[PET-MAD-S 1.6 (machine-learned potential)] In₃GaN₃Sb (Pm): shear modulus (Hill average) = 25.09 GPa, Young's modulus (Hill average) = 66.96 GPa, Poisson's ratio (Hill average) = 0.335, longitudinal speed of sound in a polycrystal = 3.978 km/s, transverse speed of sound in a polycrystal = 1.984 km/s, elastic Debye temperature = 249.1 K
[MACE-MPA-0 (machine-learned potential)] MgGeN₂ (I4̄2d): shear modulus (Hill average) = 79.04 GPa, Young's modulus (Hill average) = 201.0 GPa, elastic constant C11 = 221.9 GPa, elastic constant C12 = 106.4 GPa, elastic constant C13 = 123.7 GPa, elastic constant C33 = 172.5 GPa
[PET-OMat-S (machine-learned potential)] VMnGa (I4mm): shear modulus (Hill average) = 75.84 GPa, Young's modulus (Hill average) = 192.6 GPa, elastic constant C11 = 211.5 GPa, elastic constant C12 = 98.82 GPa, elastic constant C13 = 107.1 GPa, elastic constant C33 = 204.6 GPa
[MACE-MPA-0 (machine-learned potential)] HfZrSn₂O₈ (Immm): shear modulus (Hill average) = 89.02 GPa, Young's modulus (Hill average) = 230.2 GPa, highest zone-centre vibration of the computed cell = 720.9 cm⁻¹, energy of mixing from HfSnO4 and ZrSnO4 in the Cmmm structure = 0.484 meV/atom, Poisson's ratio (Hill average) = 0.293, longitudinal speed of sound in a polycrystal = 6.676 km/s
[PBEsol] Pb3Se4 (Pbam) (remark: doubtful: it relaxed to a cell whose proportions differ from the given one's by over 8%): shear modulus (Hill average) = 16.20 GPa, Young's modulus (Hill average) = 42.65 GPa, Poisson's ratio (Hill average) = 0.316, longitudinal speed of sound in a polycrystal = 2.755 km/s, transverse speed of sound in a polycrystal = 1.428 km/s, elastic Debye temperature = 156.7 K
[PET-OMat-S (machine-learned potential)] HfTi₂Li₃ (P4/mmm): shear modulus (Hill average) = 22.67 GPa, Young's modulus (Hill average) = 59.69 GPa, elastic constant C11 = 66.07 GPa, elastic constant C12 = 51.11 GPa, elastic constant C13 = 48.52 GPa, elastic constant C33 = 60.89 GPa
[PBEsol] FrAgO2 (Cmcm): shear modulus (Hill average) = 10.45 GPa, Young's modulus (Hill average) = 27.96 GPa, highest zone-centre vibration of the computed cell = 583.0 cm⁻¹, Poisson's ratio (Hill average) = 0.337, longitudinal speed of sound in a polycrystal = 2.638 km/s, transverse speed of sound in a polycrystal = 1.307 km/s
[PET-OMat-S (machine-learned potential)] Ba₂LuAsO₆ (Fm3̄m): shear modulus (Hill average) = 90.43 GPa, Young's modulus (Hill average) = 223.4 GPa, elastic constant C11 = 253.2 GPa, elastic constant C12 = 84.66 GPa, elastic constant C44 = 94.78 GPa, Poisson's ratio (Hill average) = 0.236
[MACE-MPA-0 (machine-learned potential)] ZrIn₆ (Fm3̄m): shear modulus (Hill average) = 27.25 GPa, Young's modulus (Hill average) = 70.68 GPa, elastic constant C11 = 87.12 GPa, elastic constant C12 = 43.41 GPa, elastic constant C44 = 31.58 GPa, Poisson's ratio (Hill average) = 0.297
[HSE12s] ScCu4Ga (F-43m): shear modulus (Hill average) = 57.44 GPa, Young's modulus (Hill average) = 146.8 GPa, elastic constant C11 = 171.8 GPa, elastic constant C12 = 79.01 GPa, elastic constant C44 = 66.26 GPa, Poisson's ratio (Hill average) = 0.278
[PET-MAD-S 1.6 (machine-learned potential)] TiV3Mo2Ru2N4 (C2): shear modulus (Hill average) = 106.5 GPa, Young's modulus (Hill average) = 277.9 GPa, highest zone-centre vibration of the computed cell = 724.8 cm⁻¹, energy of mixing from Ti2MoRuN2 and V2MoRuN2 in the Imm2 structure = 2.400 meV/atom, Poisson's ratio (Hill average) = 0.304, longitudinal speed of sound in a polycrystal = 6.852 km/s
[PET-MAD-S 1.6 (machine-learned potential)] AgPtSb (F4̄3m): shear modulus (Hill average) = 11.44 GPa, Young's modulus (Hill average) = 33.35 GPa, elastic constant C11 = 145.1 GPa, elastic constant C12 = 121.0 GPa, elastic constant C44 = 11.06 GPa, Poisson's ratio (Hill average) = 0.457
[PET-OMat-S (machine-learned potential)] Mg₂CdZn₂Se₅ (R3m): shear modulus (Hill average) = 18.94 GPa, Young's modulus (Hill average) = 50.19 GPa, elastic constant C11 = 77.07 GPa, elastic constant C12 = 34.34 GPa, elastic constant C13 = 30.01 GPa, elastic constant C33 = 86.72 GPa
[PBEsol] Ga₆P₃SbAs₂ (Cm): shear modulus (Hill average) = 43.97 GPa, Young's modulus (Hill average) = 109.6 GPa, highest zone-centre vibration of the computed cell = 361.9 cm⁻¹, energy of mixing from Ga2PAs and Ga2PSb in the Cm structure = 12.59 meV/atom, Poisson's ratio (Hill average) = 0.246, Vickers hardness (empirical estimate) = 6.639 GPa
[LDA] ScPtAs (F4̄3m): shear modulus (Hill average) = 50.87 GPa, Young's modulus (Hill average) = 136.0 GPa, elastic constant C11 = 186.3 GPa, elastic constant C12 = 115.3 GPa, elastic constant C44 = 64.77 GPa, Poisson's ratio (Hill average) = 0.337
[MACE-MPA-0 (machine-learned potential)] HfW₂ZrSi₄ (Pm): shear modulus (Hill average) = 69.49 GPa, Young's modulus (Hill average) = 182.4 GPa, Poisson's ratio (Hill average) = 0.313, longitudinal speed of sound in a polycrystal = 5.081 km/s, transverse speed of sound in a polycrystal = 2.653 km/s, elastic Debye temperature = 352.4 K
[SevenNet-0 (machine-learned potential)] KTiF₂BrCl (I4/mmm): shear modulus (Hill average) = 17.73 GPa, Young's modulus (Hill average) = 46.39 GPa, highest zone-centre vibration of the computed cell = 407.9 cm⁻¹, energy of mixing from KTiF2Cl2 and KTiF2Br2 in the P4/mmm structure = 1.178 meV/atom, Poisson's ratio (Hill average) = 0.308, longitudinal speed of sound in a polycrystal = 4.667 km/s
[PET-OMat-S (machine-learned potential)] ZnTl2SnAs4 (I-42m): shear modulus (Hill average) = 20.22 GPa, Young's modulus (Hill average) = 52.43 GPa, elastic constant C11 = 56.91 GPa, elastic constant C12 = 36.06 GPa, elastic constant C13 = 34.55 GPa, elastic constant C33 = 62.52 GPa
[SevenNet-0 (machine-learned potential)] NbMoRuPt (Ama2) (remark: doubtful: the cell is unstable against strain in DFT): shear modulus (Hill average) = 43.96 GPa, Young's modulus (Hill average) = 124.5 GPa, Poisson's ratio (Hill average) = 0.417, longitudinal speed of sound in a polycrystal = 4.923 km/s, transverse speed of sound in a polycrystal = 1.862 km/s, elastic Debye temperature = 250.2 K
[SevenNet-l3i5 (machine-learned potential)] TiNi₂Pt₂ (C2/m): shear modulus (Hill average) = 55.19 GPa, Young's modulus (Hill average) = 152.4 GPa, highest zone-centre vibration of the computed cell = 204.9 cm⁻¹, energy of mixing from TiNi4 and TiPt4 in the I4/m structure = -20.38 meV/atom, Poisson's ratio (Hill average) = 0.381, longitudinal speed of sound in a polycrystal = 4.617 km/s
[SevenNet-0 (machine-learned potential)] Th2NBiO (P3m1): shear modulus (Hill average) = 33.00 GPa, Young's modulus (Hill average) = 89.78 GPa, elastic constant C11 = 147.0 GPa, elastic constant C12 = 91.80 GPa, elastic constant C13 = 82.15 GPa, elastic constant C33 = 158.1 GPa
[PET-OMAD-S (machine-learned potential)] NiS (Fm3̄m): shear modulus (Hill average) = 43.68 GPa, Young's modulus (Hill average) = 119.9 GPa, energy relative to the R3m structure = 158.1 meV/atom, Poisson's ratio (Hill average) = 0.373, longitudinal speed of sound in a polycrystal = 5.990 km/s, transverse speed of sound in a polycrystal = 2.698 km/s
[PET-OMat-S (machine-learned potential)] Cd₂SnSe₂S₂ (Fmm2): shear modulus (Hill average) = 13.13 GPa, Young's modulus (Hill average) = 33.35 GPa, highest zone-centre vibration of the computed cell = 319.1 cm⁻¹, energy of mixing from Cd2SnSe4 and Cd2SnS4 in the I-42m structure = 1.077 meV/atom, Poisson's ratio (Hill average) = 0.270, longitudinal speed of sound in a polycrystal = 3.023 km/s
[MACE-MPA-0 (machine-learned potential)] Sc3CoAl3Si2 (P-62m): shear modulus (Hill average) = 75.18 GPa, Young's modulus (Hill average) = 183.9 GPa, elastic constant C11 = 189.5 GPa, elastic constant C12 = 58.82 GPa, elastic constant C13 = 74.86 GPa, elastic constant C33 = 201.8 GPa